* RaZn2As2 (I4/mmm): r2SCAN+rVV10 bulk modulus B 56 GPa